Calculated properties

formula  case  method  remark  result
the reaction Ru(CH2CHCHCH2)(PhEt)* + O* → Ru(cyclo[C(CH2CH2)CHCHCHCHCH])(CH2CHCHCH2)* + OH* on Ru(10-15)  PhEt: ethylbenzene  harmonic transition-state theory on r2SCAN+rVV10//rev-vdW-DF2  the same calculation in rev-vdW-DF2 missed its lab check on barriers; only an estimate, as no saddle converged; further bonds break past the saddle  log10 k_fwd (s⁻¹ per site, unit coverages) at 200 °C -5.2; log10 k_fwd (s⁻¹ per site, unit coverages) at 300 °C -2.2; log10 k_fwd (s⁻¹ per site, unit coverages) at 400 °C 0.0
CH3CC* + O* -> CH2CC* + OH* on Mo (321)  -  harmonic transition-state theory on rev-vdW-DF2  this method missed its lab check on barriers  log10 k_fwd (s⁻¹ per site, unit coverages) at 200 °C -1.3; log10 k_fwd (s⁻¹ per site, unit coverages) at 300 °C 1.1; log10 k_fwd (s⁻¹ per site, unit coverages) at 400 °C 2.8; log10 of the reverse rate constant in s⁻¹ at 300 °C, per site at unit coverages 5.6
reaction Rh(acac)(CO)2* + O* → Rh(CH3C(O)CHC(CH2)O)(CO)2* + OH* on Rh(211)  acac: acetylacetonate  harmonic transition-state theory on RPBE//rev-vdW-DF2  -  log10 k_fwd (s⁻¹ per site, unit coverages) at 200 °C -3.3; log10 k_fwd (s⁻¹ per site, unit coverages) at 300 °C -0.6; log10 k_fwd (s⁻¹ per site, unit coverages) at 400 °C 1.3; log10 of the reverse rate constant in s⁻¹ at 300 °C, per site at unit coverages -0.9
the reaction SiN(CH3)2* → N(CH3)2* + Si* on Ni/Si-terminated NiSi(111)  -  harmonic transition-state theory on RPBE//rev-vdW-DF2  -  decadic logarithm of the forward rate coefficient in s⁻¹ at 200 °C 10.2; decadic logarithm of the forward rate coefficient in s⁻¹ at 300 °C 10.8; decadic logarithm of the forward rate coefficient in s⁻¹ at 400 °C 11.2; log10 of the reverse rate constant in s⁻¹ at 300 °C, per site at unit coverages 4.8
reaction Al(N(CH3)2)(Cp)* → Al(N(CH3)2)* + (Cp)* on Al-terminated γ-TiAl(110)  -  harmonic transition-state theory on rev-vdW-DF2  this method missed its lab check on barriers  decadic logarithm of the forward rate coefficient in s⁻¹ at 200 °C 5.0; decadic logarithm of the forward rate coefficient in s⁻¹ at 300 °C 6.5; decadic logarithm of the forward rate coefficient in s⁻¹ at 400 °C 7.6; log10 of the reverse rate constant in s⁻¹ at 300 °C, per site at unit coverages 12.0
splitting of chemisorbed Al(C2H5)3F into adsorbed Al(C2H5)3 and a fluorine adatom on Al-terminated RuAl(100)  -  harmonic transition-state theory on r2SCAN+rVV10//rev-vdW-DF2  the same calculation in rev-vdW-DF2 missed its lab check on barriers; only an estimate, as no saddle converged  decadic logarithm of the forward rate coefficient in s⁻¹ at 200 °C 5.8; decadic logarithm of the forward rate coefficient in s⁻¹ at 300 °C 6.6; decadic logarithm of the forward rate coefficient in s⁻¹ at 400 °C 7.2; log10 of the reverse rate constant in s⁻¹ at 300 °C, per site at unit coverages 8.4
splitting of surface-bound SiHOCH(CH2N(CH3)2)(CH3) into surface-bound SiOCH(CH2N(CH3)2)(CH3) and one hydrogen adatom on the Ni-terminated (100) face of δ-phase Ni2Si (unit cell with b < a < c)  -  harmonic transition-state theory on r2SCAN+rVV10//rev-vdW-DF2  the same calculation in rev-vdW-DF2 missed its lab check on barriers; no saddle, as the path falls straight to the products  decadic logarithm of the forward rate coefficient in s⁻¹ at 200 °C 12.6; decadic logarithm of the forward rate coefficient in s⁻¹ at 300 °C 12.7; decadic logarithm of the forward rate coefficient in s⁻¹ at 400 °C 12.8; log10 of the reverse rate constant in s⁻¹ at 300 °C, per site at unit coverages 10.2
reaction Ir(MeCp)(cod)* → Ir(cyclo[CCH2CH2CHCHCH2CH2CH])(MeCp)* + H* on Ir(211)  cod: 1,5-cyclooctadiene  harmonic transition-state theory on optB88-vdW//rev-vdW-DF2  the same calculation in rev-vdW-DF2 missed its lab check on barriers  decadic logarithm of the forward rate coefficient in s⁻¹ at 200 °C 9.5; decadic logarithm of the forward rate coefficient in s⁻¹ at 300 °C 10.1; decadic logarithm of the forward rate coefficient in s⁻¹ at 400 °C 10.6; log10 of the reverse rate constant in s⁻¹ at 300 °C, per site at unit coverages -2.9; log10 of the reaction probability per incident gas molecule at 300 °C 0.0
dissociation of adsorbed MoO2(NH3)Cl2 into adsorbed MoO2(NH2)Cl2 and H on Mo/N-terminated β-Mo2N(001)  -  harmonic transition-state theory on RPBE//rev-vdW-DF2  only an estimate, as no saddle converged  decadic logarithm of the forward rate coefficient in s⁻¹ at 200 °C -8.1; decadic logarithm of the forward rate coefficient in s⁻¹ at 300 °C -4.4; decadic logarithm of the forward rate coefficient in s⁻¹ at 400 °C -1.8; log10 of the reverse rate constant in s⁻¹ at 300 °C, per site at unit coverages -2.2
the reaction CHCHCHCHCHCHCC* → CHCHCHCC* + CHCHCH* on Cu(111)  -  harmonic transition-state theory on optB88-vdW//rev-vdW-DF2  the same calculation in rev-vdW-DF2 missed its lab check on barriers  decadic logarithm of the forward rate coefficient in s⁻¹ at 200 °C -1.7; decadic logarithm of the forward rate coefficient in s⁻¹ at 300 °C 0.9; decadic logarithm of the forward rate coefficient in s⁻¹ at 400 °C 2.7; log10 of the reverse rate constant in s⁻¹ at 300 °C, per site at unit coverages 10.5
surface step cyclo[CH(SiH3)CHCHCHCH]* → (Cp)* + SiH3* on the Ru/Si-terminated CsCl-type RuSi(110) surface  -  harmonic transition-state theory on RPBE//rev-vdW-DF2  it probably has a faster way to split  decadic logarithm of the forward rate coefficient in s⁻¹ at 200 °C 5.0; decadic logarithm of the forward rate coefficient in s⁻¹ at 300 °C 6.7; decadic logarithm of the forward rate coefficient in s⁻¹ at 400 °C 7.8; log10 of the reverse rate constant in s⁻¹ at 300 °C, per site at unit coverages 7.3; log10 of the reaction probability per incident gas molecule at 300 °C -6.4
Al(CH3CH(CH2)CH3)3Cl* → Al(CH3CH(CH2)CH3)3* + Cl* on the Al/Rh-terminated RhAl(110) surface  -  harmonic transition-state theory on optB88-vdW//rev-vdW-DF2  the same calculation in rev-vdW-DF2 missed its lab check on barriers; the barrier may be too low, as DFT didn't follow the whole path  decadic logarithm of the forward rate coefficient in s⁻¹ at 200 °C 8.9; decadic logarithm of the forward rate coefficient in s⁻¹ at 300 °C 9.7; decadic logarithm of the forward rate coefficient in s⁻¹ at 400 °C 10.2; log10 of the reverse rate constant in s⁻¹ at 300 °C, per site at unit coverages 7.4
H2O(ads) → OH(ads) + H(ads) on CoSi2(110) with mixed Co/Si termination  -  harmonic transition-state theory on rev-vdW-DF2  this method missed its lab check on barriers  decadic logarithm of the forward rate coefficient in s⁻¹ at 200 °C 7.4; decadic logarithm of the forward rate coefficient in s⁻¹ at 300 °C 8.1; decadic logarithm of the forward rate coefficient in s⁻¹ at 400 °C 8.7; log10 of the reverse rate constant in s⁻¹ at 300 °C, per site at unit coverages 1.8; log10 of the reaction probability per incident gas molecule at 300 °C -2.7
CHCHC* → CHC* + CH* on the Si-terminated TiSi(210) surface (b < c < a)  -  harmonic transition-state theory on r2SCAN+rVV10//rev-vdW-DF2  the same calculation in rev-vdW-DF2 missed its lab check on barriers  decadic logarithm of the forward rate coefficient in s⁻¹ at 200 °C -1.3; decadic logarithm of the forward rate coefficient in s⁻¹ at 300 °C 1.3; decadic logarithm of the forward rate coefficient in s⁻¹ at 400 °C 3.1; log10 of the reverse rate constant in s⁻¹ at 300 °C, per site at unit coverages 5.3